Calculations on Pd_2 cluster on uncovered β-Mo₂N(001) (lowest-energy isomer identified, without surface reaction) with PBEsol (remark: the same calculation in r2SCAN+rVV10 missed its lab check; rests on an intact structure that is metastable against reacting with the surface) yield a binding energy per atom relative to isolated adatoms (positive = bound) of -0.46 eV, an energy cost of splitting off one atom as an isolated adatom of -0.92 eV, an energy per atom above the bulk-metal reference of 0.44 eV and an average energy per atom needed to remove all atoms of the cluster from the surface to vacuum as free atoms of 4.01 eV. With LDA, we obtain for polar orthorhombic (Pca21) HfO₂ with Sr on 6.25% of the cation sites and compensating vacancies on 3.12% of the O sites (coherently strained (111) film, +2% biaxial, disorder represented by one Hf₃₀Sr₂O₆₂ quasirandom cell, single ferroelectric domain, 1-axis long, 3-axis parallel to the fluorite-referenced polarization) (remark: not checked against measurements; the polar phase is strongly distorted) a stiffness matrix element C11 of 329 GPa, a stiffness matrix element C22 of 376 GPa, a stiffness matrix element C33 of 384 GPa, a stiffness matrix element C23 of 122 GPa, a stiffness matrix element C13 of 106 GPa and a stiffness matrix element C12 of 122 GPa. With LDA on r2SCAN+rVV10 geometries, we obtain for an M-phase (P21/c) ZrO₂ (011) film with 8 layers of metal ions and vacuum on both sides (each surface carrying 1 added HF per 38 Å²) (remark: not checked against measurements) a surface energy σ (mean of both faces, relative to the crystal and free HF at 0 K) of 0.5 J/m², a formation energy relative to monoclinic P21/c bulk and gas-phase HF at 0 K of 143.9 meV per cation and an energy of adsorption on the initially bare film, per HF (negative when energetically favoured) of -2.848 eV. With r2SCAN, we obtain for orthorhombic Pca2₁ Hf₀.₅Zr₀.₅O₂ (coherently strained (111) film, 0% biaxial, disorder represented by one Hf₁₆Zr₁₆O₆₄ quasirandom cell, single ferroelectric domain, 1-axis long, 3-axis parallel to the fluorite-referenced polarization) (remark: not checked against measurements) a stiffness matrix element C44 of 92 GPa, a stiffness matrix element C55 of 89 GPa and a stiffness matrix element C66 of 130 GPa.